Computed values

Calculations on ZnBe13S15 (space group Cm) with DFT (r2SCAN) yield a formation energy of -1.1 eV per atom.

With DFT (r2SCAN), we obtain for Sc₅Zr₂N₈ (scandium zirconium nitride) (space group Immm) a formation energy of -1.8 eV per atom.

With HSEsol, we obtain for cinnabar-type HgSe a formation energy of -0.3 eV per atom. Experimentally, HgSe (sphalerite, F-43m) has a formation enthalpy of -59.413 kJ/mol (298 K).

With DFT (r2SCAN), we obtain for Ge2As2S7 (space group P-1) a formation energy of -0.3 eV per atom.

With DFT (r2SCAN), we obtain for Ca₃NiH (calcium nickel hydride) (space group Cmcm) a formation energy of -0.1 eV per atom.

Calculations on RuAs₄ (ruthenium arsenide) (space group P1̄) with DFT (r2SCAN) yield a formation energy of -0.2 eV per atom.

With r²SCAN+rVV10, we obtain for ZnAlNOF6 (space group C2/m) a formation energy of -2.5 eV per atom.

Calculations on NaSr₃CBr₃ (space group I4₁32) with DFT (r2SCAN) yield a formation energy of -1.3 eV per atom.

Calculations on Li₃AgPb₂Te₄ (lithium silver lead telluride) (space group P3̄m1) with r²SCAN+rVV10 yield a formation energy of -0.7 eV per atom.

Calculations on BaAgBiSe₃ (barium silver bismuth selenide) (space group P2₁/m) with r²SCAN+rVV10 yield a formation energy of -1.0 eV per atom.

With DFT (r2SCAN), we obtain for B-type Sc2O3 (space group C2/m) a formation energy of -3.8 eV per atom. In experiments on Sc2O3 (C-type, Ia-3), the formation enthalpy is -1906 kJ/mol.

Calculations on SrGeSi4 (space group P-3m1) with DFT (r2SCAN) yield a formation energy of -0.2 eV per atom.